[HSE06] ferroelectric orthorhombic hafnium oxide, O vacancy complexed with an Al atom occupying a Hf lattice site (VO–AlHf), charge 0, spin 1/2, on the O site with 4 Hf at a mean 2.18 Å, about C1 symmetry, nucleus: Hf with 6 O at 2.03 to 2.21 Å, with the most spin (remark: hardly checked against measurements for such a metal; the electron may be partly the host's own; the orbital term is left out, and may be large; the isotropic part lacks core polarization): Hf-177 isotropic HFCC = 148 MHz, ¹⁷⁷Hf anisotropic hyperfine parameter b (A∥ = a + 2b) = 11.2 MHz
[HSE06] HZO [Pc], Si atom occupying a Hf lattice site complexed with a Si atom occupying a Hf lattice site (SiHf–SiHf), polar orthorhombic phase, Hf and Zr in alternate (001) planes, charge -1, spin 1/2, about C1 symmetry, nucleus: Hf with 7 O at 2.01 to 2.27 Å, 3.42 Å from the atom with the most spin (remark: hardly checked against measurements for such a metal; this charge is never the stable one; the isotropic part lacks core polarization): Hf-177 isotropic HFCC = -9.58 MHz, ¹⁷⁷Hf anisotropic hyperfine parameter b (A∥ = a + 2b) = 2.21 MHz